First-principles data

DFT (PBEsol) run on monoclinic V2Zr4HfN7 (Cm, No. 8), +2% biaxial strain in the (001) plane finished: lattice constant a = 10.58 Å, lattice constant b = 3.191 Å, lattice constant c = 9.314 Å, density = 7.904 g/cm³, mean distance to the nearest neighbour = 2.150 Å, shortest distance from Hf to its first shell of neighbours = 2.150 Å